Computed values

formula	space group	theory	calculated direct band gap [eV]
Cs2Hg3Hf2S8	P-1	hybrid DFT (HSE06)	3.088